DFT results

With ωB97M-V//ωB97X-D3(BJ), we obtain for the gas-phase dissociative ionization e⁻ + GaHMe2 → GaHMe + CH3⁺ + 2 e⁻ (remark: not checked against measurements) a thermochemical onset at 0 K of 12.97 eV.